Computed values

Calculations on intact adsorbed benzotriazole on amorphous SiO2 with 4.1 Si-CH3 per nm² (coverage 0.69 per nm²) with r2SCAN on r2SCAN+rVV10 geometries (remark: one small patch, and a learned potential made the glass) yield an adsorption-induced vacuum level shift ΔE_vac (relative to the surface without adsorbate) of 0.20 eV.